- AlNiV [Cmcm]: r²SCAN average interband dielectric loss factor ε″ over the 800–2500 nm band 38
- Hf4RhAg [P4/mmm]: r²SCAN average interband dielectric loss factor ε″ over the 800–2500 nm band 36
- β-erbium dihydride [Fm3̄m]: r²SCAN average interband dielectric loss factor ε″ over the 800–2500 nm band 0.00
- Mg₂P₇Rh₁₂ [P6̄]: r²SCAN average interband dielectric loss factor ε″ over the 800–2500 nm band 33
- Ag6GaSn [P4/mmm]: r²SCAN average interband dielectric loss factor ε″ over the 800–2500 nm band 30
- Ba2PtS3 [Immm]: r2SCAN+rVV10 average interband dielectric loss factor ε″ over the 800–2500 nm band 1.2
- Au₃Ba₃Pt₂ [Cmcm]: r²SCAN average interband dielectric loss factor ε″ over the 800–2500 nm band 20
- Fe₆GeV [P4/mmm]: r²SCAN average interband dielectric loss factor ε″ over the 800–2500 nm band 43
- Al₂Ca₃Sn₂ [Immm]: r²SCAN average interband dielectric loss factor ε″ over the 800–2500 nm band 8.9
- BCu₂Se₃ [Cmc2₁]: r²SCAN average interband dielectric loss factor ε″ over the 800–2500 nm band 13
- Ba₅Ge₃ [P4/ncc]: r²SCAN average interband dielectric loss factor ε″ over the 800–2500 nm band 12
- Ga₂NbRu₃ [P4/mmm]: r²SCAN average interband dielectric loss factor ε″ over the 800–2500 nm band 14